DFT results

Mo(CO)6 adsorbed on a full inhibitor layer of butyltrihydroxysilane (bound by Si(nBu)(OH)3 + H* → SiC4H11O2* + H2O; 2.8 per nm²), less one molecule per cell, on amorphous SiO2 with 4.1 OH/nm² (1.45 nm² surface unit cell) was studied in HSE06-D3(BJ)//r2SCAN+rVV10 (remark: not checked against measurements; one patch of a glass that a learned potential made; the slab has a lower form), where its energy of molecular adsorption, with negative values meaning bound equals -0.84 eV.
MoF6 adsorbed on a full inhibitor layer of trimethoxy(propyl)silane (bound by Si(nPr)(OMe)3 → SiC5H13O2* + CH2O* + ½ H2; 2.0 per nm²), less one molecule per cell, on bare W(110) surface (1.48 nm² surface unit cell) was studied in r2SCAN+rVV10 (remark: not checked against measurements; the reference layer relaxed to a lower form), where its energy of molecular adsorption, with negative values meaning bound equals -4.17 eV.
RuO4 adsorbed on bare Ru(0001) surface (1.01 nm² surface unit cell) was studied in r2SCAN+rVV10 (remark: a lower, reacted state exists), where its energy of molecular adsorption, with negative values meaning bound equals -4.76 eV.